Computed values

[r2SCAN+rVV10] tetragonal P4mm BaTiO3(001) slab between two Ir-terminated IrAl(001) contacts held at the same potential, 17 cation layers, TiO2-terminated, CsCl-type IrAl strained to match the film, abrupt interfaces, single domain, layers numbered from the interface the polarization points away from (remark: not checked against measurements; the electrode is strained by up to 6.2%): density of states at the Fermi level in cation plane 7 = 0.0026 per eV per cation, density of states at the Fermi level in cation plane 8 = 9.8e-05 per eV per cation, density of states at the Fermi level in cation plane 9 = 0.012 per eV per cation, density of states at the Fermi level in cation plane 10 = 0.00037 per eV per cation, density of states at the Fermi level in cation plane 11 = 0.045 per eV per cation, density of states at the Fermi level in cation plane 12 = 0.0011 per eV per cation
[r2SCAN+rVV10] a shorted capacitor of wurtzite Al0.67Sc0.33N (0001) between Ti-ended TiB2(0001) electrodes, 8 cation planes thick, ordered alloy with zigzag chains of the rarer cation, AlB2-type TiB2 strained to fit the film, abrupt single-domain model, planes counted from the interface that the polarization points away from (remark: not checked against measurements; the electrode is strained by up to 6.8%): density of states at the Fermi level in cation plane 7 = 0.024 per eV per cation, density of states at the Fermi level in cation plane 8 = 0.12 per eV per cation
[r2SCAN+rVV10] a shorted capacitor of wurtzite AlN (0001) between Mo(110) electrodes, 8 cation planes thick, bcc Mo strained to fit the film, abrupt single-domain model, planes counted from the interface that the polarization points away from (remark: not checked against measurements): density of states at the Fermi level in cation plane 7 = 0.0041 per eV per cation, density of states at the Fermi level in cation plane 8 = 0.024 per eV per cation
[r2SCAN+rVV10] polar Pca2_1 ZrO2(001) slab between the B faces of two ZrB2(0001) electrodes shorted together, 8-cation-plane slab, ZrB2 of AlB2 type strained in plane to fit the ferroelectric, abrupt interfaces, no domain walls, P taken relative to the cubic CaF2-type phase, planes counted from the interface where P points into the film (remark: not checked against measurements): density of states at the Fermi level in cation plane 7 = 0.0026 per eV per cation, density of states at the Fermi level in cation plane 8 = 0.057 per eV per cation
[r2SCAN+rVV10] a shorted capacitor of tetragonal (P4mm) BaTiO3 (001) between Rh(001) electrodes, 17 cation planes thick, ending in TiO2, fcc Rh strained to fit the film, abrupt single-domain model, planes counted from the interface that the polarization points away from (remark: not checked against measurements): density of states at the Fermi level in cation plane 7 = 0.0014 per eV per cation, density of states at the Fermi level in cation plane 8 = 6.5e-05 per eV per cation, density of states at the Fermi level in cation plane 9 = 0.0086 per eV per cation, density of states at the Fermi level in cation plane 10 = 0.00031 per eV per cation, density of states at the Fermi level in cation plane 11 = 0.040 per eV per cation, density of states at the Fermi level in cation plane 12 = 0.0011 per eV per cation
[r2SCAN+rVV10] short-circuited W(110)/wurtzite AlN(0001)/W(110) capacitor, 10 cation planes thick, bcc W strained to fit the film, abrupt single-domain model, planes counted from the interface that the polarization points away from (remark: not checked against measurements): density of states at the Fermi level in cation plane 7 = 4.1e-05 per eV per cation, density of states at the Fermi level in cation plane 8 = 0.00053 per eV per cation, density of states at the Fermi level in cation plane 9 = 0.0038 per eV per cation, density of states at the Fermi level in cation plane 10 = 0.020 per eV per cation
[r2SCAN+rVV10] short-circuited Ir(111)/wurtzite GaN(0001)/Ir(111) capacitor, MFM stack with abrupt interfaces, single-domain FE of 8 cation layers, FCC iridium strained to the FE lattice, first layer at the contact with P directed away from the metal (remark: not checked against measurements): density of states at the Fermi level in cation plane 7 = 0.019 per eV per cation, density of states at the Fermi level in cation plane 8 = 0.048 per eV per cation
[r2SCAN+rVV10] a shorted capacitor of polar (Pca21) Hf0.5Zr0.5O2 (001) between Mo(110) electrodes, 8 cation planes thick, ordered alloy, bcc Mo strained to fit the film, abrupt single-domain model, polarization counted from cubic fluorite, with 1/2 N added for each outermost cation at its top interface, polarized toward the top interface, planes counted from the interface that the polarization points away from (remark: not checked against measurements): density of states at the Fermi level in cation plane 7 = 0.0060 per eV per cation, density of states at the Fermi level in cation plane 8 = 0.10 per eV per cation
[r2SCAN+rVV10] short-circuited thin-film capacitor of (001)-oriented P4mm BaTiO3 contacted by the SrO planes of two SrRuO3(001) electrodes, single-domain TiO2-terminated slab at -1% biaxial misfit strain, 17 cation layers thick, cubic perovskite SrRuO3 constrained to the slab's in-plane lattice, abrupt contacts, polarization directed away from the contact where layer numbering starts (remark: not checked against measurements): density of states at the Fermi level in cation plane 7 = 5.2e-07 per eV per cation, density of states at the Fermi level in cation plane 8 = 1.1e-08 per eV per cation, density of states at the Fermi level in cation plane 9 = 3.2e-07 per eV per cation, density of states at the Fermi level in cation plane 10 = 1.7e-08 per eV per cation, density of states at the Fermi level in cation plane 11 = 4.1e-06 per eV per cation, density of states at the Fermi level in cation plane 12 = 3.5e-07 per eV per cation
[r2SCAN+rVV10] shorted metal-ferroelectric-metal structure of Pca2_1 HfO2(001) with Nb(110) as top and bottom electrodes, 8 cation planes thick, bcc Nb strained to fit the film, abrupt single-domain model, polarization counted from cubic fluorite, planes counted from the interface that the polarization points away from (remark: not checked against measurements): density of states at the Fermi level in cation plane 7 = 0.011 per eV per cation, density of states at the Fermi level in cation plane 8 = 0.23 per eV per cation
[r2SCAN+rVV10] short-circuited Pt(001)/BaTiO3(001)/Pt(001) capacitor with a tetragonal P4mm film, 16 cation planes thick, ending in TiO2 below and BaO above, fcc Pt strained to fit the film, abrupt single-domain model, polarized toward the top interface, planes counted from the interface that the polarization points away from (remark: not checked against measurements): density of states at the Fermi level in cation plane 7 = 7.1e-06 per eV per cation, density of states at the Fermi level in cation plane 8 = 8.9e-08 per eV per cation, density of states at the Fermi level in cation plane 9 = 3.2e-06 per eV per cation, density of states at the Fermi level in cation plane 10 = 4.5e-08 per eV per cation, density of states at the Fermi level in cation plane 11 = 3.7e-05 per eV per cation, density of states at the Fermi level in cation plane 12 = 1.1e-06 per eV per cation
[r2SCAN+rVV10] (0001)-oriented wurtzite AlN between short-circuited tantalum-terminated TaC(111) electrodes, single-domain slab with 8 cation planes, rock-salt-structured TaC strained to match it, abrupt contacts, planes indexed in the direction of the polarization (remark: not checked against measurements): density of states at the Fermi level in cation plane 7 = 0.0068 per eV per cation, density of states at the Fermi level in cation plane 8 = 0.012 per eV per cation